Compound & Space group & System & Method & Remark & Result \\
\hline
ZrCu2Ga & P63/mmc & (10-10) surface, 10.8 Å film & DFT-r2SCAN & - & surface energy 2.19 J/m² \\
K$_{3}$Na$_{3}$Nb$_{8}$P$_{5}$O$_{35}$ & R32, No. 155 & F$_{O}$ defect (site 6 of 7), 1 of 35 replaced & DFT-PBEsol & - & lattice constant a 9.019 Å; lattice constant c 30.69 Å; mean distance from the doped site to its nearest neighbour 1.635 Å; change in volume per atom 1.010 % \\
BaLa$_{2}$Co (11$\bar{2}$0) surface & R$\bar{3}$m, No. 166 & thickness t = 6.0 Å & DFT-PBEsol & - & density of states within about 0.2 eV of the Fermi level 1.261 states/eV per atom \\
AuAlS$_{2}$ (010) surface & P2/c, No. 13 & thickness t = 14.1 Å & DFT (LDA) & - & electron affinity 4.23 eV \\
GaSiTe$_{4}$ & I$\bar{4}$, No. 82 & S$_{Te}$ defect, 1 of 20 replaced & DFT-HSE06 & doubtful: it includes the strain energy of another functional's geometry & substitution energy -1.01 eV \\
ZrPdZn$_{11}$ & P$\bar{1}$, No. 2 & neutral Pd$_{Zn}$ defect (next to 1 Pd, 9 Zn and 2 Zr), 26-atom supercell & DFT-HSE06 & - & density of states within about 0.4 eV of the Fermi level 0.282 states/eV per atom \\
Y$_{2}$Sc$_{3}$InN$_{6}$ & P2/m, No. 10 & - & SOGGA & - & calculated widest gap near the Fermi level 0.442 eV; calculated gap between filled and empty levels 0.442 eV \\
K3NaZn2Sn2 & Pm & neutral H interstitial, 32-atom cell & DFT-r2SCAN & doubtful & net spin moment of the cell 0.250 μB; largest spin moment on one atom 0.014 μB \\
Li4CuCl5 & R3m & neutral Li vacancy (site 1 of 4), 40-atom cell & DFT-r2SCAN & - & mean outward shift of the defect site's first shell of neighbours 0.074 Å; largest shift of a host atom 0.379 Å \\
CaLa$_{2}$ZrO$_{6}$ (10$\bar{1}$0) surface & R$\bar{3}$, No. 148 & thickness t = 5.2 Å & HISS+SOC & - & calculated smallest direct gap 4.654 eV \\
GaAl4P2As3 & I-4m2 & (100) surface, 7.9 Å film & HISS & - & calculated band gap 2.18 eV \\
Ni$_{5}$Ru$_{3}$ & Amm2, No. 38 & - & DFT-PBEsol & - & density of states within about 0.4 eV of the Fermi level 1.566 states/eV per atom; energy of mixing from Ru and Ni in the P63/mmc structure 102.1 meV/atom \\
Zr$_{4}$CO & P2/m, No. 10 & - & DFT-HSE06 & - & volume 16.5 Å³ per atom \\
TiNb$_{3}$Si$_{2}$ & Fmm2, No. 42 & - & DFT-PBEsol & - & calculated band gap 0.00 eV \\
PdAu$_{4}$In$_{2}$ & Cmmm, No. 65 & neutral In$_{Au}$ defect (site 2 of 2), 28-atom host supercell, chemical potentials taken from the elemental phases & MACE-MPA-0 (machine-learned potential) & - & formation energy 0.03 eV \\
In$_{3}$AlP$_{2}$Sb$_{2}$ & Cmm2, No. 35 & - & DFT-PBEsol & - & bulk modulus 55 GPa \\